Simulation summary

[DFT (PBEsol)] WMo₂Hf₃C₃N₃ [P31m], -2% biaxial strain parallel to (0001): mean density of states in a window of roughly ±0.4 eV centred on E_F = 0.348 states/eV per atom, E(ε) − E(0) = 20.51 meV/atom, average in-plane stress (tensile positive) = -15.29 GPa
[optB88-vdW] Ti₄Si₃Ge [Pmmm], +2% biaxial strain parallel to (010): mean density of states in a window of roughly ±0.4 eV centred on E_F = 0.592 states/eV per atom
[DFT (r2SCAN)] VNbTi₂O₈ [Cmm2], at a pressure of 12 GPa: mean density of states in a window of roughly ±0.4 eV centred on E_F = 0.263 states/eV per atom, spin polarization near the Fermi level = 72.28 %, highest spin magnetic moment among all atomic sites = 1.562 Bohr magnetons
[PBE+D3(BJ)] AlB₅N₅P [P3m1]: mean density of states in a window of roughly ±0.4 eV centred on E_F = 0.166 states/eV per atom
[r2SCAN+D3(BJ)] HgMgTe₂ [P4/mmm]: mean density of states in a window of roughly ±0.4 eV centred on E_F = 0.317 states/eV per atom
[DFT (PBE)] skutterudite Os₄LaSb₁₂, at a pressure of 2 GPa (remark: doubtful): mean density of states in a window of roughly ±0.4 eV centred on E_F = 0.320 states/eV per atom
[LDA (VWN)] CoTiSi [Pnma]: mean density of states in a window of roughly ±0.4 eV centred on E_F = 0.797 states/eV per atom
[DFT (r2SCAN)] Ni₂GeSi [P2₁/m], +2% biaxial strain parallel to (001), zero out-of-plane strain: mean density of states in a window of roughly ±0.4 eV centred on E_F = 0.272 states/eV per atom
[LAK] MoW₃S₄Te₄ [Pm]: mean density of states in a window of roughly ±0.4 eV centred on E_F = 0.257 states/eV per atom
[DFT (r2SCAN)] ZrTaNbN3 [C2/c], +1% uniaxial strain along [001]: mean density of states in a window of roughly ±0.4 eV centred on E_F = 0.325 states/eV per atom
[SCAN] NbTa₆C₇ [R3̄m]: mean density of states in a window of roughly ±0.4 eV centred on E_F = 0.301 states/eV per atom
[PBE+D3(BJ)] NbW₃S₄Te₄ [Pm]: mean density of states in a window of roughly ±0.4 eV centred on E_F = 0.370 states/eV per atom
[DFT (PBE)] NbTaC₂ [P6̄], in the TaNbN₂ lattice: mean density of states in a window of roughly ±0.4 eV centred on E_F = 0.565 states/eV per atom
[DFT (PBEsol)] Co₃RuSi₈ [R3̄m]: mean density of states in a window of roughly ±0.4 eV centred on E_F = 0.365 states/eV per atom
[r2SCAN+rVV10] Ba4As3 [I-43d] (remark: doubtful): mean density of states in a window of roughly ±0.4 eV centred on E_F = 0.674 states/eV per atom
[rSCAN] spinel V₂LiO₄: mean density of states in a window of roughly ±0.4 eV centred on E_F = 0.347 states/eV per atom, spin polarization near the Fermi level = 92.93 %, highest spin magnetic moment among all atomic sites = 1.425 Bohr magnetons
[WC] MgMn2Se4 [Fd-3m], no spin (remark: doubtful): mean density of states in a window of roughly ±0.4 eV centred on E_F = 1.580 states/eV per atom
[DFT (PBE)] VNb₂HfO₈ [Cmmm], +1.6% [001] uniaxial strain (remark: doubtful: the average over energy may be far from the value at the Fermi level itself, and can even change the other way): mean density of states in a window of roughly ±0.4 eV centred on E_F = 0.391 states/eV per atom
[DFT (PBE)] TiWTa₂O₈ [Pm], in the V₂WTiO₈ lattice: mean density of states in a window of roughly ±0.4 eV centred on E_F = 0.471 states/eV per atom
[DFT (PBEsol)] WFe₂ Laves phase (remark: doubtful): mean density of states in a window of roughly ±0.4 eV centred on E_F = 1.179 states/eV per atom, highest spin magnetic moment among all atomic sites = 1.011 Bohr magnetons
[DFT (LDA)] MoWN₂ [Cm]: mean density of states in a window of roughly ±0.4 eV centred on E_F = 0.388 states/eV per atom
[DFT (PBE)] Pt₆FeMn [I4/mmm]: mean density of states in a window of roughly ±0.4 eV centred on E_F = 0.903 states/eV per atom, highest spin magnetic moment among all atomic sites = 3.722 Bohr magnetons
[DFT (PBEsol)] Pd₇Fe₃Mn₂ [Fmmm], in the Mn₂Fe₃Ni₇ lattice: mean density of states in a window of roughly ±0.4 eV centred on E_F = 1.178 states/eV per atom, spin polarization near the Fermi level = 11.82 %, highest spin magnetic moment among all atomic sites = 2.526 Bohr magnetons
[PBE+D3(BJ)] arsenic [Cmce], at a pressure of 2 GPa: mean density of states in a window of roughly ±0.4 eV centred on E_F = 0.145 states/eV per atom, largest normal-mode wavenumber at the simulation cell's Brillouin-zone center = 250.9 1/cm
[DFT (PBEsol)] LiZn2O3 [C2/c], -0.8% uniaxial strain along [010] (remark: doubtful): mean density of states in a window of roughly ±0.4 eV centred on E_F = 0.576 states/eV per atom
[PBE+D3(BJ)] CuLi₂S₂ [I4̄] (remark: doubtful): mean density of states in a window of roughly ±0.4 eV centred on E_F = 0.591 states/eV per atom
[PW91] Co₂Hf₃Si₃ [Cmcm], +1% biaxial strain parallel to (001): mean density of states in a window of roughly ±0.4 eV centred on E_F = 0.717 states/eV per atom
[DFT (PBEsol)] Pt3Co5Si8 [Cm]: mean density of states in a window of roughly ±0.4 eV centred on E_F = 0.304 states/eV per atom
[DFT (r2SCAN)] MoNbCN [P3m1], ordered P3m1 structure with 25% unlike-atom pairs: mean density of states in a window of roughly ±0.4 eV centred on E_F = 0.318 states/eV per atom
[DFT (PBEsol)] Hf5CuSn3 [P63/mcm], +2% biaxial strain in the (0001) plane, other dimensions held: mean density of states in a window of roughly ±0.4 eV centred on E_F = 0.729 states/eV per atom, E(ε) − E(0) = 15.55 meV/atom, average in-plane stress (tensile positive) = 5.877 GPa
[DFT (PBE)] Mn2PdZn [P4/mmm], +1% biaxial strain in the (001) plane, other dimensions held: mean density of states in a window of roughly ±0.4 eV centred on E_F = 0.798 states/eV per atom, highest spin magnetic moment among all atomic sites = 3.706 Bohr magnetons, E(ε) − E(0) = 1.716 meV/atom, average in-plane stress (tensile positive) = 1.946 GPa
[DFT (PBE)] Mo₃WTa₂C₆ [Cm], +3% [001] uniaxial strain: mean density of states in a window of roughly ±0.4 eV centred on E_F = 0.460 states/eV per atom, E(ε) − E(0) = 9.403 meV/atom, longitudinal stress in uniaxial tension (+) or compression (−) = 9.585 GPa